Calculated properties

Calculations on a surface Zn atom (bonded to 4 O; 1.4 Å below the adsorbate-free surface's top heavy atom; one of 3 alike) beside intact adsorbed SiMe2(NMe2)2 on hydroxylated wz-ZnO(0001) (5.6 μ-OH nm⁻²) (adsorbed at a surface density of 0.92 × 10¹⁴ per cm²) with r2SCAN ΔSCF on r2SCAN+rVV10 geometries (remark: its lab check passed, but had no case like this; the slab has an unscreened polarization field; a bond of the surface opens) yield a final-state (screening) part of the Zn 2p3/2 shift (relative to the substrate's own line) of 0.16 eV.